Simulation summary

Calculations on a (100) slab of NbMo2Al8 (space group C2/m) (film 13.6 angstroms in thickness) with HSE12s (remark: doubtful: it includes the strain energy of another functional's geometry) yield a specific surface energy of 2.20 J/m².

Calculations on ScAu8Ga2 (space group C2/m) with PBEsol (remark: without LO-TO splitting) yield a top zone-centre optical mode of 234 cm^-1.